Computed values

BaCu2P2 (P4/nmm) by HSE06 => density of states within about 0.4 eV of the Fermi level 0.292 states/eV per atom